DFT results

r²SCAN run on GdPdZn2 (space group Cmcm), (001) surface finished: work function φ = 4.09 eV
PBEsol run on Ge7Ni4Ti4 (space group I4/mmm), (310) slab, without spin polarization finished: work function φ = 4.48 eV
r²SCAN run on Zr2NiAl3 (space group R-3m), (11-20) surface finished: work function φ = 4.17 eV
r²SCAN run on MgNi2Si2 (space group Cmcm), (113) slab, without spin polarization finished: work function φ = 4.32 eV
r²SCAN run on orthorhombic BFe3, (100) slab finished: work function φ = 4.02 eV
PBEsol run on C2Nb2Zr (space group C2/c), (131) slab finished: work function φ = 3.80 eV
r²SCAN run on AuNb (space group P4/nmm), (001) slab finished: work function φ = 4.80 eV
r²SCAN run on Co2Fe (space group P4/mmm), (102) slab finished: work function φ = 4.47 eV